DFT results

When the Au$_{5}$Zn$_{2}$ (001) surface (space group #15) (11.0-Å-thick slab) is calculated with HSE12, the D(E) averaged from about 0.2 eV below to about 0.2 eV above E$_{F}$ is 0.227 states/eV per atom.
When the (101) surface of AgCuGa4 (space group P4/mmm) (6.8 Å film) is calculated with r2SCAN+rVV10, the D(E) averaged from about 0.2 eV below to about 0.2 eV above E$_{F}$ is 0.423 states/eV per atom.
We ran DFT (LDA) on the Hf$_{2}$Ta$_{3}$VC$_{6}$ (100) surface (space group #12) (14.1-Å-thick slab) and found that its D(E) averaged from about 0.2 eV below to about 0.2 eV above E$_{F}$ is 0.386 states/eV per atom.
When the In$_{2}$AlAs$_{3}$ (10$\bar{1}$0) surface (space group #164) (16.9-Å-thick slab) is calculated with MS1, the D(E) averaged from about 0.2 eV below to about 0.2 eV above E$_{F}$ is 0.375 states/eV per atom.
When the TaIrNiZn (100) surface (space group #119) (7.8-Å-thick slab) is calculated with DFT-PBEsol, the D(E) averaged from about 0.2 eV below to about 0.2 eV above E$_{F}$ is 0.717 states/eV per atom.
When the (11-20) surface of SrLaCu2Sb2 (space group P-3m1) (8.8 Å film) is calculated with DFT-HSE06, the D(E) averaged from about 0.2 eV below to about 0.2 eV above E$_{F}$ is 0.243 states/eV per atom.
We ran r2SCAN+D3(BJ) on the ScPdAuZn (110) surface (space group #216) (6.8-Å-thick slab) (remark: doubtful: the k-mesh, or the interpolation on it, may be too coarse) and found that its D(E) averaged from about 0.2 eV below to about 0.2 eV above E$_{F}$ is 0.589 states/eV per atom.
We ran AM05 on the Cu$_{4}$Zn$_{5}$ (100) surface (space group #139) (7.9-Å-thick slab) (remark: doubtful) and found that its D(E) averaged from about 0.2 eV below to about 0.2 eV above E$_{F}$ is 0.244 states/eV per atom.
When VRhSb (space group #216) is calculated with DFT-PBEsol, the D(E) averaged from about 0.2 eV below to about 0.2 eV above E$_{F}$ is 0.903 states/eV per atom, the Fermi-surface average of v$_{F}$ is 1.645 10⁵ m/s, the electron spin polarization in an energy window around E$_{F}$ is 99.56 % and the highest spin moment of any atom is 1.105 μ_B.
We ran DFT-PBEsol on the Mg$_{4}$IrPtIn$_{2}$ (11$\bar{2}$0) surface (space group #187) (6.9-Å-thick slab) (remark: doubtful) and found that its D(E) averaged from about 0.2 eV below to about 0.2 eV above E$_{F}$ is 0.600 states/eV per atom.
We ran optB86b-vdW on the Zr$_{2}$Rh$_{2}$Au (100) surface (space group #127) (11.0-Å-thick slab) (remark: doubtful: the cells may differ in a second way, such as a distortion that only some of them made, so their differences needn't come from the stated change) and found that its D(E) averaged from about 0.2 eV below to about 0.2 eV above E$_{F}$ is 0.597 states/eV per atom.
When B19 WIr (space group Pmma) is calculated with DFT-HSE06, the D(E) averaged from about 0.2 eV below to about 0.2 eV above E$_{F}$ is 0.494 states/eV per atom and the Fermi-surface average of v$_{F}$ is 6.997 10⁵ m/s.
We ran DFT-HSE06 on the Nb$_{4}$Mo$_{3}$Cr (110) surface (space group #123) (11.2-Å-thick slab) and found that its D(E) averaged from about 0.2 eV below to about 0.2 eV above E$_{F}$ is 0.674 states/eV per atom.
We ran DFT-HSE06 on Hf$_{3}$IrAu$_{2}$Al$_{3}$ (space group #189) and found that its D(E) averaged from about 0.2 eV below to about 0.2 eV above E$_{F}$ is 0.362 states/eV per atom.
When VCr$_{2}$Mn (space group #139) is calculated with DFT-r2SCAN, the D(E) averaged from about 0.2 eV below to about 0.2 eV above E$_{F}$ is 0.547 states/eV per atom.
When the SrCa$_{2}$Zn$_{3}$ (110) surface (space group #123) (5.2-Å-thick slab) is calculated with vdW-DF3-opt2, the D(E) averaged from about 0.2 eV below to about 0.2 eV above E$_{F}$ is 0.742 states/eV per atom.